Sr2Ce4Rh11 in P-3m1
functional: DFT (PBE)
density: 9.27 g/cm3
energy relative to competing phases: 60 meV per atom
E_coh: 5.44 eV atom⁻¹
density of states at the Fermi level: 1.22 per eV per atom

NaClO3 (sodium chlorate) in P213
functional: DFT (r2SCAN)
density: 2.53 g/cm3
energy relative to competing phases: 121 meV per atom
E_coh: 2.91 eV atom⁻¹
experiment: density 2.49 g/cm³ (single crystal, 293 K)

PrNiH4 in Cmcm
functional: DFT (r2SCAN)
density: 6.19 g/cm3
density of states at the Fermi level: 0.159 per eV per atom

BaIr3Al3 in P4/nmm, spin polarization neglected
functional: DFT (r2SCAN)
density: 10.10 g/cm3
E_coh: 5.73 eV atom⁻¹
density of states at the Fermi level: 0.272 per eV per atom

Sc3Ni4Sn3 in P3m1
functional: DFT (r2SCAN)
density: 6.91 g/cm3
energy relative to competing phases: -16 meV per atom
E_coh: 4.68 eV atom⁻¹
density of states at the Fermi level: 0.48 per eV per atom

LaIr2Ga2 in P4/nmm
functional: DFT-LDA
density: 12.15 g/cm3
density of states at the Fermi level: 0.43 per eV per atom

BeAl2O4 (beryllium aluminium oxide) in Fd-3m
functional: DFT (r2SCAN)
density: 3.71 g/cm3
energy relative to competing phases: 54 meV per atom
E_coh: 6.37 eV atom⁻¹
experiment: BeAl2O4 (chrysoberyl, Pnma): density 3.73 g/cm³ (from specific gravity)

LaTcSi in P213
functional: DFT (r2SCAN)
density: 6.65 g/cm3
energy relative to competing phases: 291 meV per atom
E_coh: 5.29 eV atom⁻¹
density of states at the Fermi level: 0.59 per eV per atom

Tl2ZnSiO4 in R3
functional: DFT (r2SCAN)
density: 7.83 g/cm3
energy relative to competing phases: 18 meV per atom
E_coh: 4.56 eV atom⁻¹

RePt3B in P-3m1
functional: DFT (PBEsol)
density: 19.69 g/cm3
density of states at the Fermi level: 1.22 per eV per atom

Zr3N4 (trizirconium tetranitride) in C2/m
functional: DFT (r2SCAN)
density: 5.75 g/cm3
energy relative to competing phases: 14 meV per atom
E_coh: 6.97 eV atom⁻¹
experiment: Zr3N4 (phase not stated): density 5.9 g/cm³

ordered Cs0.5Li1.5Pt3 in P-62m
functional: DFT (r2SCAN)
density: 11.20 g/cm3
energy relative to competing phases: 3 meV per atom
density of states at the Fermi level: 0.29 per eV per atom

La2NSe in R-3m
functional: DFT (r2SCAN)
density: 6.67 g/cm3
energy relative to competing phases: 7 meV per atom
E_coh: 5.68 eV atom⁻¹
density of states at the Fermi level: 0.45 per eV per atom

cubic perovskite BaPaO3
functional: DFT (r2SCAN)
density: 7.64 g/cm3
energy relative to competing phases: 57 meV per atom
E_coh: 6.84 eV atom⁻¹

Chevrel phase CaMo6S8
functional: DFT (r2SCAN)
density: 5.17 g/cm3
E_coh: 5.00 eV atom⁻¹
density of states at the Fermi level: 0.681 per eV per atom

Zr2CoAu2 in I4/mmm
functional: DFT-LDA
density: 12.45 g/cm3
density of states at the Fermi level: 0.58 per eV per atom